atomic oxygen adsorbed on rhodium (111) with oxygen preadsorbed at 5.1 atoms/nm², in-plane cell area 1.57 nm² by rev-vdW-DF2 (remark: this method missed its lab check on clean surfaces) => energy of formation from H$_{2}$O(g) and H$_{2}$(g) 0.74 eV